Calculated properties

Cu8Te3SeS4 (P1)
functional: WC
remark: doubtful: it includes the strain energy of another functional's geometry
energy of mixing from Cu2TeS and Cu2SeS in the Cmc21 structure: 1.259 meV/atom